First-principles data

formula & space group & method & result & experimental value \\
\hline
K3Li3P2 & R-3m & LAK & ρ_calc 1.59 g/cm3; decomposition energy ΔEd (compound minus competing phases) 28 meV atom⁻¹ & - \\
NiMn2B2O6 & Pnn2, orthorhombic & r2SCAN+U & ρ_calc 4.33 g/cm3; decomposition energy ΔEd (compound minus competing phases) 32 meV atom⁻¹ & - \\
NiMnO2 & R-3m & r2SCAN+U & ρ_calc 6.06 g/cm3; decomposition energy ΔEd (compound minus competing phases) 7 meV atom⁻¹ & - \\
PbF4 & I4/mmm, tetragonal & DFT-r2SCAN & ρ_calc 6.40 g/cm3; decomposition energy ΔEd (compound minus competing phases) 20 meV atom⁻¹; cohesive energy per atom 3.31 eV per atom & density = 6.7 g/cm³ (293 K), cohesive energy = 3.02 eV per atom (heats of formation) \\
UCe2O6 & Immm, orthorhombic & r2SCAN+U & ρ_calc 8.35 g/cm3; total density of states (TDOS) at EF 0.69 per eV per atom & - \\
NaMnTe2 & I212121 & DFT-r2SCAN & ρ_calc 4.35 g/cm3; cohesive energy per atom 2.83 eV per atom & NaMnTe2 (P3m1): density = 4.068 g/cm³ (single crystal, X-ray density, single-crystal X-ray diffraction) \\
LiEuSb & Pnma & r2SCAN+rVV10 & ρ_calc 6.07 g/cm3; decomposition energy ΔEd (compound minus competing phases) -69 meV atom⁻¹; cohesive energy per atom 3.39 eV per atom; total density of states (TDOS) at EF 0.15 per eV per atom & - \\
TiCs2Br6 & Fm-3m, cubic & DFT-r2SCAN & ρ_calc 4.15 g/cm3; decomposition energy ΔEd (compound minus competing phases) -81 meV atom⁻¹; cohesive energy per atom 3.32 eV per atom & - \\
Co8Fe4La & I4/mmm, tetragonal & DFT-r2SCAN & ρ_calc 8.27 g/cm3; decomposition energy ΔEd (compound minus competing phases) 112 meV atom⁻¹; cohesive energy per atom 4.68 eV per atom; total density of states (TDOS) at EF 0.88 per eV per atom & - \\
Fe2AgO4 & P-1, triclinic & DFT-r2SCAN & ρ_calc 5.11 g/cm3; decomposition energy ΔEd (compound minus competing phases) 93 meV atom⁻¹; cohesive energy per atom 4.53 eV per atom & - \\
Cs2HfO3 & Cmcm & DFT-r2SCAN & ρ_calc 6.33 g/cm3; decomposition energy ΔEd (compound minus competing phases) -77 meV atom⁻¹; cohesive energy per atom 5.40 eV per atom & - \\
SrCl2O8 & Fddd, orthorhombic & DFT-r2SCAN & ρ_calc 3.41 g/cm3; decomposition energy ΔEd (compound minus competing phases) 97 meV atom⁻¹; cohesive energy per atom 3.17 eV per atom & SrCl2O8 (phase not stated): density = 2.973 g/cm³ \\